Simulation summary

crystal  space group  system  functional  result  experimental value
Fe1 Pd3  P63/mmc  -  DFT (PBEsol)  N(E) within ~0.4 eV of EF 0.876 states/eV per atom; spin polarization near EF -41.95 %; maximum site-projected spin moment 3.287 μ_B  Fe1 Pd3 (Cu3Au type, Pm-3m): ordered moment = 2.73 μB (for Fe, 300 K, neutron diffraction and magnetization)
Hf1 Ir1 Mn1 Rh1  F-43m  -  hybrid DFT (HSE06)  calculated band gap Eg 0.00 eV  -
Hg1 Mg2 S4 Zn1  P3m1  -  HSEsol  calculated band gap Eg 2.03 eV  -
Y5Ga4  C2/m  -  MACE-MPA-0 (machine-learned potential)  average volume per atom 24.9 Å3/atom  -
Cd7 Te8 Zn1  P3m1  -  hybrid DFT (HSE06)  calculated max. energy gap near EF 1.530 eV; calculated gap between the highest occupied and lowest unoccupied levels 1.530 eV  -
Cd3 Se1 Te2  Cm  -  DFT (r2SCAN)  lattice parameter along the a axis 15.04 Å; unit cell dimension b 4.546 Å; c 12.78 Å  -
(010)-oriented Co2 Fe3 Mn1 surface  Cmmm  11.9 Å film  DFT (LDA)  net magnetic moment μ 2.03 μB per atom  -
(100)-oriented Ag2 Au6 In1 surface  C2/m  8.7 Å film  SevenNet-l3i5 (machine-learned potential)  specific surface energy 0.83 J/m2  -